Simulation summary

According to optB88-vdW, ordered Sn0.25Si0.25Ge0.5 (space group R3m) has an average DOS within approximately ±0.2 eV of the Fermi level of 0.043 states/eV per atom.
At the revPBE level, the L12 LaSn3(111) surface (space group Pm-3m) (13.7-Å-thick slab) (remark: doubtful) shows an average DOS within approximately ±0.2 eV of the Fermi level of 0.535 states/eV per atom.
At the LDA level, SrAgCuSi (space group R3m) shows an a of 4.215 Å, a cell length c of 15.76 Å, a ρ_calc of 5.900 g cm⁻³, a mean nearest-neighbour distance of 2.628 Å and a minimum interatomic distance of 2.437 Å.
According to GGA-PBEsol, a neutral aluminum vacancy (site 1 of 2) in ordered AlAs0.5Sb0.5 (space group C222) (24-atom simulation cell) has an average nearest-neighbor outward relaxation at the defect site of -0.252 Å and a maximum host-atom displacement of 0.550 Å.